According to RPBE//rev-vdW-DF2, the dissociation of adsorbed HCOOH into adsorbed CHOH and O on the Rh(211) surface precovered with 1.7 MeCp ligands per nm² (supercell area of 1.78 nm²) (remark: not checked against measurements; the layer has a lower arrangement that the search missed) has a reaction energy (each species adsorbed separately) of -0.10 eV.